## Ti4Cr2Ge5 [Ibam], (110) surface
r2SCAN results
surface energy: 1.33 J/m2

## NiAg$_{6}$F$_{12}$(10-11) [R-3]
r2SCAN results
surface energy: 0.42 J/m2

## Ta$_{4}$Li$_{2}$O$_{11}$(10-11) [R-3c]
r2SCAN results
surface energy: 1.19 J/m2

## KFe$_{2}$Al$_{3}$Si$_{2}$O$_{12}$H$_{2}$(001) [P1]
r2SCAN results
surface energy: 0.31 J/m2

## MnAl5 [R-3c], (11-23) surface
r2SCAN results
surface energy: 1.09 J/m2

## ZnBeSi2N4 [I-4], (102) surface
r2SCAN results
surface energy: 2.51 J/m2

## As$_{4}$S$_{3}$(031) [Pnma]
r2SCAN+rVV10 results
surface energy: 0.17 J/m2

## MoGe$_{2}$(100) [Pnma]
r2SCAN results
surface energy: 1.92 J/m2